Computed values

According to DFT-PBEsol, Zn substituting for Ga (site 6 of 6) in Ga6Al2PAs7 in P3m1 (1 in 18) has a unit-cell edge length a of 3.965 Å, a lattice constant c of 26.24 Å, a ⟨d_NN⟩ (dopant site, 4-fold coordination) of 2.427 Å and a volume change per atom of -0.296 %.